BLYP gives Nb6MoPt in Pm-3 a density of states within about 0.2 eV of the Fermi level of 1.118 states/eV per atom.
HISS+SOC gives cubic Pd7Au in Fm-3m, cubic a density of states within about 0.2 eV of the Fermi level of 1.274 states/eV per atom.